formula, method, remark, Schottky barrier to the conduction band [eV], Schottky barrier to the valence band [eV]
RbErO2 (0001) with a Nd (0001) overlayer, r2SCAN+rVV10 with HSE06 band edges, this method failed a lab check: a barrier's change between two metals on one substrate; 4f levels left out, 4.41, 0.680
"ZnIn2Se4 (100) with a WN (10-12) overlayer, fit 2", r2SCAN+rVV10 with HSE06 band edges, this method failed a lab check: a barrier's change between two metals on one substrate, 0.675, 1.14